{"compound": "pristine molybdenum (110) substrate", "system": "surface Mo atom (bonded to 10 Mo, and to N of the adsorbate; 0.1 Å above the adsorbate-free surface's top heavy atom) beside reacted N2O (split into N2 (on Mo) and O (on Mo)), coverage 0.89 × 10¹⁴ cm⁻²", "method": "PBEsol ΔSCF on r²SCAN+rVV10 geometries", "remark": "other products may be lower", "BE(Mo 3d5/2) relative to the Fermi edge with single-line experimental calibration [eV]": 227.89, "Mo 3d5/2 binding energy shift relative to the substrate peak [eV]": 0.00}